r²SCAN run on half-Heusler HfRhAs [F-43m], (211) surface (remark: may be polar) finished: surface energy σ = 2.07 J m-2
r²SCAN run on SrCaAlTaO6 [R3] finished: ρ = 6.25 g/cm³, energy above the lowest-energy combination of other phases = 17 meV atom⁻¹, cohesive energy (E_coh) = 6.60 eV per atom
r2SCAN+rVV10, harmonic run on Ba3GeO [R-3c] finished: lowest optical phonon frequency ω_opt(Γ) in r2SCAN (< 0 if imaginary) = 12 cm-1, ω_max(Γ) (r2SCAN, no LO-TO splitting) = 303 cm-1, DFT (r2SCAN) frequency of the lowest-lying period-doubling lattice mode (imaginary taken as negative) = 25 cm-1, most negative vibrational frequency with the r2SCAN meta-GGA (0 if all frequencies are real) = 0 cm-1, highest phonon frequency calculated with r2SCAN = 312 cm-1, average phonon frequency (r2SCAN) = 116 cm-1
r2SCAN+rVV10 run on In4Pr13As10 [#71] finished: formation enthalpy = -1.46 eV per atom